rock-salt TiN (Fm-3m), (001) surface, 12.7 Å film
functional: DFT (PBEsol)
density of states within about 0.2 eV of the Fermi level: 0.363 states/eV per atom

NiSeS(001) surface (P21/c, no. 14), 5.7 Å thick layer
functional: DFT (PBE)
work function: 4.79 eV